Calculated properties

[transition-state theory on r2SCAN+rVV10] methylated a-SiO2 (SiOCH model) with 2.8 Si-CH3 and 1.4 OH per nm², tricarbonyl(1,3-cyclohexadiene)ruthenium adsorbed on a full inhibitor layer of bis(dimethylamino)dimethylsilane (bound by SiMe2(NMe2)2 + H* → SiC4H12N* + C2H7N; 0.7 per nm²), surface cell area 1.45 nm² (remark: not checked against measurements; one patch of a glass that a learned potential made; the slab may have a lower form; with estimated vibrations): log10 of the rate constant of molecular desorption in s⁻¹ (150 °C) = 11.9